Calculated properties

zinc-blende indium phosphide, Pt_In defect, charge +1, spin 1, about Cs symmetry, nucleus: In with 4 P at 2.55 to 2.59 Å, 4.18 Å from the atom with the most spin, mean of 2 alike; HSE06 (remark: the ground state is unsure; the isotropic part lacks core polarization); isotropic ¹¹⁵In hyperfine coupling a 16.3 MHz; axial ¹¹⁵In hyperfine coupling b (A∥ = a + 2b) 6.13 MHz
bixbyite indium(III) oxide (Ia-3), Rh_In defect, charge +2, spin 1, on the In site with 6 O at a mean 2.18 Å, about Ci symmetry, nucleus: In with 6 O at 2.10 to 2.27 Å, 3.87 Å from the atom with the most spin, mean of 2 alike; DD-PBE0 on HSE06 geometries (remark: the isotropic part lacks core polarization); isotropic ¹¹⁵In hyperfine coupling a -20.6 MHz; axial ¹¹⁵In hyperfine coupling b (A∥ = a + 2b) 1.15 MHz
InGaZnO4 (P2/m), Hf on In's site next to Li on Zn's site, Ga and Zn ordered in rows, charge +1, spin 1/2, on the In site with 6 O at a mean 2.19 Å, about C1 symmetry, nucleus: In with 6 O at 2.16 to 2.23 Å, 4.63 Å from the atom with the most spin; r2SCAN on HSE06 geometries (remark: the isotropic part lacks core polarization); isotropic ¹¹⁵In hyperfine coupling a -23.7 MHz; axial ¹¹⁵In hyperfine coupling b (A∥ = a + 2b) 0.60 MHz